Simulation summary

α-Al2O3, H_i-Ga_Al, most favourable atomic arrangement for each defect charge by DD-r²SCAN (remark: not checked against measurements) -> charge-state +1 relaxation volume, Fermi level pinned to the valence band edge 5.6 Å3, ΔV_rel (q = +1, E_F = E_C) 13.6 Å3, dE_f/dε_∥ ((001) biaxial strain, tension positive, charge state +1, E_F = E_VBM) -52 meV/%, dE_f/dε for uniaxial stress ∥ [100] (ε > 0 in tension, q = +1, E_F = E_VBM, min. over orientations) -52 meV/%, max. dE_f/dε over orientations (uniaxial stress ∥ [100], tensile ε > 0, q = +1, E_F = E_VBM) 5 meV/%
wurtzite AlN (space group P63mc), Ca on Al's site next to interstitial H, in its lowest form at each charge by DD-r²SCAN (remark: not checked against measurements) -> charge-state +1 relaxation volume, Fermi level pinned to the valence band edge 13.9 Å3, ΔV_rel (q = +1, E_F = E_C) 20.9 Å3, dE_f/dε_∥ ((001) biaxial strain, tension positive, charge state +1, E_F = E_VBM) -214 meV/%, dE_f/dε for uniaxial stress ∥ [100] (ε > 0 in tension, q = +1, E_F = E_VBM, min. over orientations) -77 meV/%, max. dE_f/dε over orientations (uniaxial stress ∥ [100], tensile ε > 0, q = +1, E_F = E_VBM) -75 meV/%
MgO, N_O-N_O, most favourable atomic arrangement for each defect charge by hybrid DFT (HSE06) (remark: not checked against measurements) -> charge-state +2 relaxation volume, Fermi level pinned to the valence band edge 14.5 Å3, ΔV_rel (q = +2, E_F = E_C) 35.1 Å3
α-quartz SiO2 (space group P3_221, no. 154), S_O-Mg_Si, most favourable atomic arrangement for each defect charge by hybrid DFT (HSE06) (remark: not checked against measurements) -> relaxation volume in charge state 0 7.8 Å3, biaxial strain coefficient of the formation energy, (001) plane, tensile strain positive, charge state q = 0 13 meV/%, strain sensitivity of the defect formation energy under [100] uniaxial tensile stress, signed minimum over orientations (q = 0) -74 meV/%, highest slope of formation energy vs. tensile strain among defect orientations, uniaxial stress along [100], charge 0 70 meV/%
cubic Y2O3, Ge_Y-Ge_Y, most favourable atomic arrangement for each defect charge by DD-r²SCAN (remark: not checked against measurements) -> charge-state -2 relaxation volume, Fermi level pinned to the valence band edge 8.6 Å3, ΔV_rel (q = -2, E_F = E_C) -0.7 Å3, lowest (most negative or least positive) strain derivative of the formation energy among defect orientations, (001) biaxial tension, charge state -2, Fermi level at the valence band maximum -88 meV/%, (dE_f/dε_∥)_max over orientations, (001) biaxial strain, tension positive, q = -2, E_F = E_VBM -81 meV/%, dE_f/dε for uniaxial stress ∥ [110] (ε > 0 in tension, q = -2, E_F = E_VBM, min. over orientations) -94 meV/%, max. dE_f/dε over orientations (uniaxial stress ∥ [110], tensile ε > 0, q = -2, E_F = E_VBM) 26 meV/%
baddeleyite-type HfO2, N_O-In_Hf, most favourable atomic arrangement for each defect charge by DD-r²SCAN (remark: not checked against measurements) -> charge-state +3 relaxation volume, Fermi level pinned to the valence band edge 9.2 Å3, ΔV_rel (q = +3, E_F = E_C) 13.0 Å3
wurtzite GaN (space group P63mc), Zn on Ga's site next to interstitial F, in its lowest form at each charge by hybrid DFT (HSE06) (remark: not checked against measurements) -> charge-state -1 relaxation volume, Fermi level pinned to the valence band edge 11.8 Å3, ΔV_rel (q = -1, E_F = E_C) 5.7 Å3, dE_f/dε_∥ ((001) biaxial strain, tension positive, charge state -1, E_F = E_VBM) -144 meV/%, dE_f/dε for uniaxial stress ∥ [100] (ε > 0 in tension, q = -1, E_F = E_VBM, min. over orientations) -54 meV/%, max. dE_f/dε over orientations (uniaxial stress ∥ [100], tensile ε > 0, q = -1, E_F = E_VBM) -46 meV/%
rhombohedral perovskite LaAlO3, Sr_La-Sr_La, most favourable atomic arrangement for each defect charge by DD-r²SCAN (remark: rough, as the host's stress is far from linear; depends on the cell's size; not checked against measurements) -> relaxation volume in charge state 0 5.2 Å3, biaxial strain coefficient of the formation energy, (001) plane, tensile strain positive, charge state q = 0 -47 meV/%, strain sensitivity of the defect formation energy under [100] uniaxial tensile stress, signed minimum over orientations (q = 0) -34 meV/%, highest slope of formation energy vs. tensile strain among defect orientations, uniaxial stress along [100], charge 0 7 meV/%
CuAu-I ordered InGaAs2 (space group P-4m2, no. 115), point defect Ag_Ga, ordered alloy, lowest-energy configuration for each charge state by hybrid DFT (HSE06) (remark: not checked against measurements) -> charge-state -1 relaxation volume, Fermi level pinned to the valence band edge 5.6 Å3, ΔV_rel (q = -1, E_F = E_C) -11.0 Å3, dE_f/dε_∥ ((001) biaxial strain, tension positive, charge state -1, E_F = E_VBM) -58 meV/%, uniaxial-stress strain coefficient of the formation energy along [100], indexed in the tetragonal cell, tensile strain positive, q = -1, Fermi energy at the valence-band edge -28 meV/%
diamond-cubic Ge (space group Fd-3m), Ga on Ge's site next to N on Ge's site, in its lowest form at each charge by DFT (r2SCAN) -> relaxation volume in charge state 0 -25.7 Å3, biaxial strain coefficient of the formation energy, (001) plane, tensile strain positive, charge state q = 0 150 meV/%, strain sensitivity of the defect formation energy under [110] uniaxial tensile stress, signed minimum over orientations (q = 0) 73 meV/%, highest slope of formation energy vs. tensile strain among defect orientations, uniaxial stress along [110], charge 0 74 meV/%
Si, Cr_i-Au_Si, most favourable atomic arrangement for each defect charge by DFT (r2SCAN) (remark: the spin is unsure) -> charge-state +1 relaxation volume, Fermi level pinned to the valence band edge 9.4 Å3, ΔV_rel (q = +1, E_F = E_C) 6.6 Å3, dE_f/dε_∥ ((001) biaxial strain, tension positive, charge state +1, E_F = E_VBM) -72 meV/%, dE_f/dε for uniaxial stress ∥ [110] (ε > 0 in tension, q = +1, E_F = E_VBM, min. over orientations) -46 meV/%, max. dE_f/dε over orientations (uniaxial stress ∥ [110], tensile ε > 0, q = +1, E_F = E_VBM) -21 meV/%
4H-SiC (space group P6_3mc, no. 186), Ge_Si-F_C, most favourable atomic arrangement for each defect charge by DFT (r2SCAN) (remark: not checked against measurements) -> charge-state +3 relaxation volume, Fermi level pinned to the valence band edge 7.7 Å3, ΔV_rel (q = +3, E_F = E_C) 8.8 Å3, dE_f/dε_∥ ((001) biaxial strain, tension positive, charge state +3, E_F = E_VBM) -321 meV/%, dE_f/dε for uniaxial stress ∥ [100] (ε > 0 in tension, q = +3, E_F = E_VBM, min. over orientations) -141 meV/%, max. dE_f/dε over orientations (uniaxial stress ∥ [100], tensile ε > 0, q = +3, E_F = E_VBM) -122 meV/%
MoN (space group Pnma, no. 62), V_Mo–C complex, C adjacent to 1 N, with N of the host shifted off the regular lattice sites by DFT (r2SCAN) (remark: rough, from a coarse k-mesh) -> relaxation volume ΔV_rel 1.3 Å3
GaP, H_i-Te_P, most favourable atomic arrangement for each defect charge by DD-r²SCAN (remark: not checked against measurements) -> relaxation volume in charge state 0 18.0 Å3, biaxial strain coefficient of the formation energy, (001) plane, tensile strain positive, charge state q = 0 -117 meV/%, slope of defect formation energy vs. axial tensile strain, uniaxial stress in the [110] direction, q = 0 -57 meV/%
zinc-blende GaAs (space group F-43m), interstitial Pt, in the lowest form on its migration path by DFT (PBEsol) (remark: the same calculation in r2SCAN missed its lab check) -> relaxation volume in charge state 0 16.9 Å3
zircon-type HfSiO4, v_O-Cl_O, in the lowest-energy configuration along its migration path by DFT (r2SCAN) (remark: not checked against measurements) -> charge-state +1 relaxation volume, Fermi level pinned to the valence band edge 5.7 Å3, ΔV_rel (q = +1, E_F = E_C) 9.7 Å3
fluorite CaF2, v_Ca-La_Ca, most favourable atomic arrangement for each defect charge by hybrid DFT (HSE06) (remark: not checked against measurements) -> relaxation volume in charge state 0 16.1 Å3
monoclinic ZrO2 (space group P2_1/c, no. 14), Si_Zr-Ga_Zr, most favourable atomic arrangement for each defect charge by DFT (r2SCAN) (remark: not checked against measurements) -> charge-state -1 relaxation volume, Fermi level pinned to the valence band edge -0.6 Å3, ΔV_rel (q = -1, E_F = E_C) -0.8 Å3, dE_f/dε_∥ ((001) biaxial strain, tension positive, charge state -1, E_F = E_VBM) 257 meV/%, strain derivative of the defect formation energy under uniaxial tension along [100], charge state -1, Fermi level at the VBM 37 meV/%
HfZrO4 (space group Pc, no. 7), v_Hf-Ta_Hf, ordered alloy, lowest-energy configuration for each charge state by DD-r²SCAN (remark: not checked against measurements) -> charge-state -1 relaxation volume, Fermi level pinned to the valence band edge -0.1 Å3, ΔV_rel (q = -1, E_F = E_C) -2.3 Å3, dE_f/dε_∥ ((001) biaxial strain, tension positive, charge state -1, E_F = E_VBM) 99 meV/%, strain derivative of the defect formation energy under uniaxial tension along [100], charge state -1, Fermi level at the VBM 84 meV/%
Mo3Al (space group Pm-3n, no. 223), V_Mo–B complex, B with 11 Mo and 1 Al neighbors, one Al leaving its site to form the antisite Al_Mo by DFT (r2SCAN) (remark: rough, from a coarse k-mesh) -> relaxation volume ΔV_rel -6.6 Å3
monoclinic Ga2O3, Mg_Ga-Al_Ga, most favourable atomic arrangement for each defect charge by hybrid DFT (HSE06) (remark: not checked against measurements) -> relaxation volume in charge state 0 0.5 Å3
BAs (space group F-43m, no. 216), substitutional Sb solute on the B site at a coherent (111) twin boundary, rotational twin, charge state 0 by r²SCAN (VASP) -> relaxation volume Ω_rel in the bulk-like region distant from the fault 25.5 Å3
rutile GeO2 (space group P4_2/mnm, no. 136), point defect Cr_Ge, most favourable atomic arrangement for each defect charge by DFT (r2SCAN) (remark: not checked against measurements) -> relaxation volume in charge state 0 0.4 Å3